Calculations on an In atom (bonded to 6 O; to 5 O without the defect; 3.86 Å from the defect) at interstitial H (charge -1; as H on metal; nearest metals In at 1.7 Å, Ga at 1.9 Å, Ga at 2.9 Å, In at 3.4 Å and In at 3.5 Å) in amorphous-phase InGaZnO4 with LAK on r2SCAN geometries (remark: such values missed their lab check, which had only other elements; a learned potential made the glass; usually not the lowest form at this charge) yield a ¹¹⁵In NQCC (C_Q) of -190 MHz.